| Formula | Symmetry | Method | Result |
|---|---|---|---|
| BiFe2GaO6 | C2/c | r2SCAN+U | electron density-of-states effective mass 2.9 mₑ; effective density of states in the conduction band at 300 K 1.3e+20 per cm³; E(next same-spin CB) − E(lowest CB) 0.14 eV; mh* 3.5 mₑ; valence-band density-of-states effective mass 5.7 mₑ; effective valence band density of states (300 K) 3.4e+20 per cm³ |
| Eu(OH)Br·2H₂O | P4/nmm, no. 129 | r2SCAN+rVV10 | electron density-of-states effective mass 0.26 mₑ; effective density of states in the conduction band at 300 K 3.4e+18 per cm³; E(next same-spin CB) − E(lowest CB) 0.42 eV; separation between Ec↑ and Ec↓ 0.22 eV; valence-band density-of-states effective mass 39 mₑ; effective valence band density of states (300 K) 6.1e+21 per cm³ |